Crystal, System, Theory, Remark, "log10 of the net rate per site in s⁻¹ at 150 °C, ignoring competing reactions", "log10 of the net rate per site in s⁻¹ at 250 °C, ignoring competing reactions", "log10 of the net rate per site in s⁻¹ at 350 °C, ignoring competing reactions"
a-SiO2 slab with 4.1 surface OH per nm², "reaction O-H* + Ta(NMe2)5 → O-Ta(NMe2)4* + HNMe2 (Ta(NMe2)5 = pentakis(dimethylamido)tantalum) at a full inhibitor layer of acetic acid (bound by AcOH + OH* → C2H3O2* + H2O; 3.4 per nm²), 1.45 nm² cell, gas at 10 Pa", transition-state theory on r2SCAN+rVV10, not checked against measurements; one patch of a glass that a learned potential made; the slab has a lower form; with estimated vibrations, -14.4, -12.6, -11.4